Simulation summary

We ran r2SCAN+U on InVO3 (space group P-1) and found that its ΔH_f is -2.18 eV atom⁻¹.